| crystal | symmetry | system | theory | remark | result |
|---|---|---|---|---|---|
| amorphous InGaZnO4 of low density (4.75 g/cm³) | - | O atom (neighbours Ga at 1.82 Å (which has 4 O), Ga at 1.85 Å (4 O), In at 2.15 Å (5 O); 3.75 Å from the defect) at an O vacancy (charge +2; the missing O was bonded to 1 In, 1 Ga and 2 Zn; nearest metals Zn at 1.9 Å, Ga at 2.2 Å, In at 2.6 Å, Zn at 2.7 Å and Zn at 3.0 Å), 1 eV broadening, energy scale calibrated to ZnO's measured peak | LAK with a full core hole on r2SCAN geometries | such values missed their lab check; a learned potential made the glass; includes a lasting rearrangement of the glass | peak energy of the O K-edge absorption (5th of 5 peaks) 547.0 eV |
| 3C-SiC | F-43m | Mg on Si's site, 3C polytype, charge +1, spin 3/2, about Td symmetry, nucleus: Mg with 4 C at 2.13 Å, part of the defect, 2.13 Å from the atom with the most spin | r2SCAN on HSE06 geometries | - | quadrupole coupling eQVzz/h of ²⁵Mg 0.00 MHz; net spin on the atom (in its Voronoi cell) 0.147 electrons |
| OH-terminated m-HfO2(-111) (terminal OH: 2.3 nm⁻², bridging OH: 2.3 nm⁻²) | - | Ga atom (in C2H6GaO; bonded to O and C, and to 2 O of the surface) of the adsorbed product of the step O-GaEt2* + H2O → O-GaEt(OH)* + C2H6 (earlier: GaEt3 binds at O-H and loses Et as C2H6), coverage 0.76 per nm² | PBEsol ΔSCF on r2SCAN+rVV10 geometries | its lab check passed, but had no case like this; its calibration, in a metal, may not carry over; the product may have lower forms | core-level Ga 2p3/2 binding energy (from the vacuum level of the adsorbate-free surface, calibrated to one measured line) 1122.53 eV |
| C | Fd-3m | Mg on C's site next to a vacancy of C, charge +1, spin 3/2, about C2h symmetry | DD-PBE0 on HSE06 geometries | such values missed their lab check; a state with opposed spins is lower; the ground state is unsure; not corrected for spin contamination; values under 150 MHz may be the supercell's | zero-field splitting D (spin-spin part only) -744 MHz; size of the zero-field splitting E (spin-spin part only) 75 MHz |
| hexagonal GaN | - | complex of an oxygen dopant on a nitrogen site and a sulfur dopant on a nitrogen site, net spin 1 μB at charge +1 and 0 μB at charge 0 | HISS + one-dimensional multiphonon theory with HSE06 coupling | one charge is never the lowest (negative U); the pair isn't bound at some charges; one vibration describes it poorly; other routes probably dominate; near or past the s-wave limit, so it only shows fast capture; such values missed their lab check badly, and real capture can be far faster | direct multiphonon capture cross-section at 300 K (electron capture at charge +1) 3.5e-13 cm² |
| fluorinated anatase TiO2(101), with 5.2 terminal F and 5.2 bridging F per nm² | - | recoil ejection of F from the surface, kick along the outward normal to the F atom, which has 1 F-Ti bond to the surface and is outermost, 1.16 nm² cell at 0 K | RPBE on r2SCAN geometries | not checked against measurements | frozen-atom removal energy (to take neutral F far away with every atom frozen) 5.27 eV |
| a single Au adatom at an A step (with a square microfacet) of Pd(111) | - | - | transition-state theory on PBEsol | the same calculation in r2SCAN+rVV10 missed its lab check on barriers; the prefactor is assumed, and may be tenfold off | rate per path of descending the step by exchange (25 °C) 1800 s⁻¹; rate per path of descending the step by exchange (100 °C) 110000 s⁻¹; rate per path of descending the step by exchange (250 °C) 1.2e+07 s⁻¹; rate per path of descending the step by exchange (400 °C) 1.5e+08 s⁻¹ |
| cubic W | Im-3m | N atom adsorption on the (110) surface, unreconstructed, with the step along [1-11], on the vicinal (5 4 -1) surface with terraces 11.6 Å wide, one N per 8.2 Å of step, with N at the step, bonded to 2 W of the step's edge | DFT-PBEsol | not checked against measurements; on a coarse k-mesh; may be a saddle | energy above its best site at the step 0.36 eV |
| a-In-Zn-O (cation ratio In:Zn = 5:1) | - | In atom (bonded to 5 O; 3.84 Å from the defect) at interstitial H (charge -1; as H on metal; nearest metals In at 1.8 Å, In at 1.9 Å, In at 3.0 Å, In at 3.5 Å and Zn at 3.6 Å) | DFT-r2SCAN | not checked against measurements; a learned potential made the glass; usually not the lowest form at this charge; without the cell's charged background, about 0.2 eV higher per unit of positive charge; with the core hole its sign may differ | initial-state In 1s binding-energy shift (relative to its element's mean in the defect-free film) 0.46 eV; initial-state In 1s binding-energy shift (relative to the same atom without the defect) 0.16 eV |
| hydroxylated wurtzite ZnO(0001) (5.6 bridging OH/nm²) | - | N atom (in C5H14NOSn; bonded to 2 C and Sn, and to Zn of the surface) of the adsorbed product of the step O-Sn(iPr)(NMe2)2* + H2O → O-Sn(iPr)(NMe2)(OH)* + HNMe2 (earlier: Sn(iPr)(NMe2)3 binds at O-H and loses NMe2 as HNMe2), coverage 0.92 per nm² | r2SCAN on r2SCAN+rVV10 geometries | the slab has an unscreened polarization field; the product may have lower forms | Bader charge of N (ground state) -1.21 e; Bader charge of N (with the core hole, counting its charge) -1.19 e; adsorbate's gain of Bader electrons with the core hole (which overstates the charge transfer) 0.28 |
| α-quartz SiO2 | - | complex of a nitrogen dopant on an oxygen site and the lithium interstitial, net spin 1 μB at charge -1 and 0 μB at charge -2, in a metastable form at charge -1 | DFT-r2SCAN | one charge is never the lowest (negative U); the pair isn't bound at some charges | mass-weighted displacement ΔQ between the charge states (-1/-2) 10.52 amu^½ Å; largest displacement of an atom between the charge states (-1/-2) 1.27 Å |
| a-In-Ga-O (cation ratio In:Ga = 1:2) | - | O atom (bonded to 1 In and 2 Ga; to 2 Ga without the defect; 2.63 Å from the defect) at interstitial H (charge -1; as H on metal; nearest metals Ga at 1.5 Å, Ga at 1.9 Å, Ga at 2.8 Å, In at 3.0 Å and Ga at 3.1 Å) | DFT-r2SCAN | such values missed their lab check; a learned potential made the glass; usually not the lowest form at this charge; the sign means little, as η is near 1 | quadrupole coupling C_Q of ¹⁷O 5.34 MHz; field-gradient asymmetry η 0.92 |